{"compound": "Fr3TlAs2", "space_group": "Ibam, #72", "method": "r2SCAN+rVV10", "calculated energy band gap [eV]": 0.23}
{"compound": "Zn6InGa8", "space_group": "R-3, #148", "method": "r²SCAN", "calculated energy band gap [eV]": 0.00}